Simulation summary

Q: What does PBEsol give for ordered Cd0.5Hg0.5Te (P3m1)?
A: The frequency of the lowest Γ-point optical mode (negative values denote imaginary frequencies) is 21.19 cm-1.

Task: estimate the revPBE result for Y3BiO4Se2 (Amm2) (+1% equibiaxial strain in (010)).
Answer: average electron effective mass 0.96 m_0

Q: What does PBEsol give for ScYO3 (R3c)?
A: The calculated minimum direct energy gap is 4.548 eV.

Q: What does MACE-MPA-0 (machine-learned potential) give for TaRu2Co (P4/mmm)?
A: The elastic constant C44 is 152.8 GPa, the ν (Hill average) is 0.316, the longitudinal wave velocity of the polycrystalline aggregate is 5.678 km s⁻¹, the transverse elastic wave velocity in the polycrystal is 2.944 km s⁻¹ and the θD^el is 406.8 K.

Q: What does r2SCAN+D4 give for orthorhombic SiS2 (Ibam) (ε_biax = +2.4% in the (001) plane, all other strains zero)?
A: The static dielectric constant is 4.7.

Task: estimate the PBE result for Pb3ZrSn2O9 (P4mm).
Answer: directional harmonic mean hole mass ⟨1/mh*⟩⁻¹ 1.519 m_0

Task: estimate the PBE result for BaPb2Bi2 (P-3m1).
Answer: frequency of the lowest Γ-point optical mode (negative values denote imaginary frequencies) 32.00 cm-1

Q: What does SCAN give for Ni3Hg2Ga (P4/mmm) (+1.5% uniaxial strain along [110])?
A: The calculated band gap is 0.00 eV.

Q: What does PBE give for MnSe2 (Fd-3m) (fixed MnS2 cell)?
A: The net spin moment is 0.89 μ_B/atom.
In experiments on MnSe2 (P-3m1), the saturation moment per atom is 1.3 μB (monolayer, film, approximate, MBE-grown on GaSe-seeded GaAs).

Task: estimate the MACE-MPA-0+D3(BJ) (machine-learned potential) result for ZrSe2 (P-3m1) ([1-100] axis strained uniaxially by +1%).
Answer: frequency of the lowest Γ-point optical mode (negative values denote imaginary frequencies) 127.8 cm-1

Task: estimate the PBEsol result for Pb2HfSnO6 (Pmm2) (+3.6% biaxial strain in the (001) plane).
Answer: strain energy per atom 29.06 meV per atom and average in-plane stress (tensile positive) 9.093 GPa

Task: estimate the CHGNet 0.3.0 (machine-learned potential) result for SnSi3O8 (Pmmm) (-2% biaxial strain in the (001) plane).
Answer: atomic volume 8.8 Å^3/atom

Task: estimate the SevenNet-0 (machine-learned potential) result for CSi9 (Cm).
Answer: atomic volume 18.0 Å^3/atom

Q: What does PBEsol give for ordered Sr0.2Ca0.8S (R-3m)?
A: The atomic volume is 23.2 Å^3/atom.

Q: What does LDA give for ordered Sn0.5Ge0.5N (I-42d) (at 6 GPa)?
A: The average DOS within approximately ±0.2 eV of the Fermi level is 0.018 states/eV per atom.

Task: estimate the PBE+D3(BJ) result for As2Se3 (C2/m).
Answer: shortest Se–neighbor distance in the first coordination shell 2.465 Å and maximum distance from Se to its first-shell neighbors 2.981 Å